Simulation summary

When an O atom (bonded to 3 In and 1 Zn; 3.19 Å from the defect) at interstitial H (charge -1; as a hydroxyl; nearest metals In at 2.7 Å, In at 2.8 Å, In at 2.8 Å, Ga at 2.8 Å and Ga at 2.9 Å) in amorphous InGaZnO4 of low density (4.75 g/cm³) is calculated with LAK on r2SCAN geometries (remark: such values missed their lab check; a learned potential made the glass; it may ionize in a larger cell; metals trap two of the electrons, and in HSE06 such forms are almost never as stable as charge +1; includes a lasting rearrangement of the glass), the ¹⁷O quadrupolar coupling constant C_Q is 2.57 MHz. We ran one-shot HSE06 on r2SCAN+rVV10 orbitals and geometries on a free-standing (111) film of 2 cation layers cut from monoclinic (P21/c) HfO2 (in-plane lattice relaxed, with areas as cut, bare) (remark: not checked against measurements; the film left that phase as it relaxed, and what it became depends on the search) and found that its surface excess energy per unit area relative to the parent crystal, averaged over both sides is 0.901 J/m^2 and its energy difference E − Em (m: bulk monoclinic P21/c phase) is 682.8 meV per cation. We ran r2SCAN + SOC + Boltzmann transport with a constant mean free path on C15 LuRh2 (r2SCAN-optimized geometry) (remark: the same calculation in r2SCAN missed its lab check) and found that its 1/(e·abs(mean RH)) at 295 K is 4.79 ×10²² cm⁻³ and its Hall-effect mobility at 295 K per nm of carrier mean free path is 0.831 cm²/Vs. When the gas-phase oxidative addition MoCp2 + H2 → MoH2Cp2 is calculated with PBE0-D3(BJ)//ωB97X-D3(BJ) (remark: the same calculation in ωB97M-V missed its lab check on transition metals' reaction enthalpies), the heat of reaction ΔH at 298 K is -114.5 kJ mol⁻¹. We ran RPBE//rev-vdW-DF2 on the reaction MoO(OH)Cl2* → MoOCl2* + OH* on Mo(110) (remark: the saddle has no imaginary mode on a rigid slab; further bonds break past the saddle) and found that its forward barrier Ea,fwd, referenced to the adsorbed reactant is 0.27 eV. We ran r2SCAN+rVV10 on Si2Cl6 adsorbed on bare RuAl(110) (coverage 1.00 per nm², intact) (remark: at best metastable, as a reacted form is lower in r2SCAN+rVV10) and found that its shortest Cl(adsorbate)-Ru(surface) bond length is 2.56 angstrom, its largest-magnitude change in Si-Si bond length on adsorption (signed) is 0.041 angstrom and its largest change in silicon-chlorine bond length on adsorption is 0.030 angstrom. When the reaction O-H* + Hf(NEtMe)4 → O-Hf(NEtMe)3* + HNEtMe (Hf(NEtMe)4 = tetrakis(ethylmethylamido)hafnium) at a full inhibitor layer of trimethoxy(propyl)silane (bound by Si(nPr)(OMe)3 + H* → SiC5H13O2* + CH4O; 2.8 per nm²), less one molecule per cell, on a-SiO2 with a surface OH coverage of 4.1 per nm² (slab cell with a surface area of 1.45 nm²) is calculated with HSE06-D3(BJ)//r2SCAN+rVV10 (remark: not checked against measurements; from a constrained structure, not a true saddle; one patch of a glass that a learned potential made; the slab has a lower form), the apparent barrier (transition state vs. separated reactants) is -0.93 eV. When an O atom (neighbours Ga at 1.87 Å (which has 5 O), Ga at 1.88 Å (5 O), Zn at 2.01 Å (5 O)) in a-InGaZnO (In:Ga:Zn = 1:2:1) (non-defective cell, melt-quench realization 1, spectrum broadened by 1 eV, photon energies calibrated using the experimental ZnO peak) is calculated with r2SCAN with half a core hole (remark: not checked against measurements; a learned potential made the glass), the σ_peak (O K-edge absorption, 1st of 4 peaks) is 0.81 Mb, the O K-edge XANES peak height (absolute cross section, 2nd of 4 peaks) is 0.76 Mb, the absolute height of the 3rd of 4 oxygen K-edge absorption peaks is 1.23 Mb and the O K-edge absorption cross section at the 4th of 4 peaks is 0.71 Mb. When the etch step H(g) → H (on the site's own Si), with the surface's Si-Si (the named bond) parted (the first reaction of H• near the Si-Si back bond of (*Si)2SiCl2; once the site has reacted with 1 Cl2) on Si(111) with a full layer of Cl, one on each top Si atom (A = 1.15 nm² per surface cell) is calculated with HSE06-D3(BJ)//r2SCAN+rVV10 (remark: this method missed its lab check on barriers; an adsorbed atom starts beneath the surface; another bond may react more easily; includes the strain of a crowded layer; its electronic state is in doubt; semilocal DFT tends to lower or remove radicals' barriers; the path was followed in a higher electronic state), the barrier height for the reverse reaction is 2.35 eV. When interstitial Ru in tetragonal BaTiO3 (P4mm) (with the pure elements as reservoirs) is calculated with HSE06 (remark: the perfect host is probably unstable at 0 K; a lower state may be missing; a hybrid suits this metal reservoir poorly; not checked against measurements), the formation energy at the VBM for charge state 0 is 5.15 eV. When Si(OSiH3)F2-OSiH3 + NH4⁺/F⁻ (aqueous Si–O cleavage, SiO2 cluster model) (associative mechanism, 3 additional explicit waters, preformed etchant complex at 1 mol/L) is calculated with r2SCAN-D4/SMD//B3LYP-D4 (remark: this method missed its lab check; the change with temperature is unreliable), the log₁₀(k_TST/s⁻¹) per bond (80 °C, [preassociated etchant] = 1 M) is 6.6. When gaseous NF2 (name: nitrogen difluoride) is calculated with ωB97M-V//ωB97X-D3(BJ), the E(cation, optimized) − E(cation, neutral geometry) is -0.54 eV and the ΔE_relax (anion, neutral geometry → anion geometry) is -0.58 eV.